First-principles data

Calculations on half-Heusler VFeSb with DFT-PBEsol (remark: without LO-TO splitting) yield a highest optical phonon frequency at Γ of 283 cm⁻¹.